Simulation summary

1. Mo(110) with 0.9 F/nm² on the terrace, etch step *MoO2 + *F → MoO2F(g) (the Mo is an adatom, and takes F from the terrace), simulation cell with a 1.12 nm² cross-section parallel to the surface: r2SCAN+rVV10 r(Mo-F) at the TS, bond formed 2.57 Å, Mo-F distance at the transition state, a bond that the reaction breaks, shorter of two 2.93 Å, r‡(Mo-F), longer of two cleaved bonds 3.62 Å, lower bound on the imaginary frequency of the transition state 164 cm^-1